Calculated properties

r²SCAN+U+rVV10 run on trigonal RbNiRhCl6 (No. 149) finished: shortest Rh–Cl distance = 2.35 Å, shortest Ni–Cl distance = 2.40 Å, shortest Rb–Cl distance = 3.23 Å